First-principles data

DFT-LDA predicts that Ba2ZnO3 [C2/c] (remark: doubtful: it includes the strain energy of another functional's geometry) has a formation energy per atom of -2.5 eV atom⁻¹.
PET-OMat-S (machine-learned potential) predicts that MgYAu4 [F-43m] has a formation energy per atom of -0.5 eV atom⁻¹.
AM05 predicts that Zr2AuZn [Pmmm] has a formation energy per atom of -0.4 eV atom⁻¹.
AM05 predicts that Ag2ZnGeS2Se2 [Fmm2] has a formation energy per atom of -0.3 eV atom⁻¹.
WC gives BiInSb2Te6 [Imm2] a formation energy per atom of -0.1 eV atom⁻¹.
r²SCAN+D3(BJ)-ATM predicts that LaScSe2O2 [Aea2] has a formation energy per atom of -2.7 eV atom⁻¹.
DFT (PBEsol) predicts that HfTiNi2Si8 [P2/m] has a formation energy per atom of -0.4 eV atom⁻¹.
r2SCAN meta-GGA predicts that La2RuSe [R-3m] has a formation energy per atom of -1.1 eV atom⁻¹.
MACE-MPA-0 (machine-learned potential) gives NaGaGeO4 [I-4] a formation energy per atom of -2.0 eV atom⁻¹.
r2SCAN meta-GGA predicts that V2RhC [P63/mmc] has a formation energy per atom of -0.6 eV atom⁻¹.
PET-MAD-S 1.6+D3(BJ) (machine-learned potential) gives LiZnCl3 [Cmc21] a formation energy per atom of -1.7 eV atom⁻¹.
DFT (PBEsol) gives CsKPdC2 [P3m1] a formation energy per atom of 0.1 eV atom⁻¹.
r²SCAN+SOC predicts that SnAg4In3 [P-6m2] has a formation energy per atom of 0.1 eV atom⁻¹.
DFT (PBEsol) predicts that Ge2Sn2SSe3 [Pmm2] has a formation energy per atom of -0.3 eV atom⁻¹.
DFT (PBEsol) gives HfPd2O6 [P-31m] a formation energy per atom of -1.4 eV atom⁻¹.
vdW-DF2 predicts that HfIrAl [F-43m] has a formation energy per atom of -0.8 eV atom⁻¹.
r2SCAN meta-GGA gives La2Al2Se [R-3m] a formation energy per atom of -1.2 eV atom⁻¹.
BLYP predicts that Ir2ZnAl [P4/mmm] has a formation energy per atom of -0.6 eV atom⁻¹.
N12 predicts that LaAgSSe [R-3m] has a formation energy per atom of -1.3 eV atom⁻¹.
r2SCAN meta-GGA predicts that Rb3I2Cl [Cmcm] has a formation energy per atom of -1.9 eV atom⁻¹.
PET-OMat-S (machine-learned potential) gives Li2GeN2 [I4/mmm] a formation energy per atom of -0.2 eV atom⁻¹.
HSE06 hybrid DFT gives Mn2Al2SiGe [Imma] (remark: doubtful) a formation energy per atom of -0.1 eV atom⁻¹.
r2SCAN meta-GGA predicts that Heusler NbNi2Sn has a formation energy per atom of -0.2 eV atom⁻¹.
DFT (PBEsol) gives WRu2Pd [P4/mmm] a formation energy per atom of 0.0 eV atom⁻¹.
HSE06 hybrid DFT gives RuIr3 [Cmmm] a formation energy per atom of 0.0 eV atom⁻¹.
DFT (PBEsol) gives CsLiS [P-6m2] a formation energy per atom of -1.2 eV atom⁻¹.
r²SCAN+D4 predicts that Na2HOCl [P21/m] has a formation energy per atom of -1.7 eV atom⁻¹.
MACE-MPA-0 (machine-learned potential) predicts that Zr2Cu2Ag2InAl [P-4m2] has a formation energy per atom of -0.2 eV atom⁻¹.
Measurements on Ni2P (P-62m) find a formation enthalpy of -0.636 eV/atom (298 K). r²SCAN+rVV10 gives Ni2P [Fm-3m] a formation energy per atom of -0.5 eV atom⁻¹.
DFT-LDA gives Co4P4Se3S [R3] (remark: doubtful: it includes the strain energy of another functional's geometry) a formation energy per atom of -0.6 eV atom⁻¹.
r2SCAN meta-GGA predicts that Y2BC3 [Imm2] has a formation energy per atom of 0.1 eV atom⁻¹.
r2SCAN meta-GGA predicts that TiRu4Al3 [P4/mmm] has a formation energy per atom of -0.8 eV atom⁻¹.